hydroxylated wurtzite ZnO(0001), with 5.6 bridging OH per nm², HfCl4 adsorbed on a full inhibitor layer of (dimethylamino)trimethylsilane (bound by SiMe3(NMe2) + H* → SiC3H9* + C2H7N; 2.8 per nm²), less one molecule per cell,, 1.44 nm² cell by r²SCAN+rVV10 (remark: the polar slab has an unscreened field) -> shortest distance from the molecule's Cl to the surface's Zn 2.29 Å, shortest distance from the molecule's Hf to the surface's O 2.03 Å, height of the precursor's Hf above the undisturbed layer's top heavy atom -0.6 Å, net Bader charge of the adsorbed molecule -0.14 e